crystal & space group & functional & formation energy [eV/atom] \\
\hline
orthorhombic PtCuMoTa & Pmmm & BEEF-vdW & -0.1 \\